When SrCaAg3 (Cmcm) is calculated with r2SCAN, the T_lum (film thickness 10 nm) is 42 %, the spectral width of the hyperbolic regime is 0.00 eV and the average imaginary part of the interband relative permittivity (800–2500 nm) is 25.

When Mg2Rh3Ga (P-3m1) is calculated with r2SCAN, the bulk elastic modulus is 157 GPa.

We ran r2SCAN+U on tetragonal CrTaO₄ (I4₁md, #109) and found that its energy separation to the next valence band of the same spin is 0.08 eV.

We ran r2SCAN on rhombohedral Hf₂Co₃Ru (R-3m, #166) and found that its formation energy per atom is -0.33 eV per atom.

We ran r2SCAN+rVV10 on tetragonal CePo₂ (P4/nmm, #129) and found that its magnitude of the Ce spin magnetic moment with spin-orbit coupling is 1.08 μB.

When Zr3IrPtAuZn3 (P-6) is calculated with r2SCAN, the CIELAB lightness is 80, the CIE a* is -3, the CIELAB yellow-blue coordinate b* is 1 and the CIELAB chroma is 3.

When ScRh4CuGa2 (P4/mmm) is calculated with r2SCAN, the real part ε1 of the complex permittivity for 633 nm light is 7.3 and the imaginary part of the dielectric function at 633 nm is 20.

When Pb3Zr2TiO9 (Cm) is calculated with r2SCAN, the mh at 6° to the (001) plane normal is 0.42 m0, the effective mass of holes at 6° to the a-axis is 1.1 m0 and the hole effective mass along the b axis is 1.4 m0.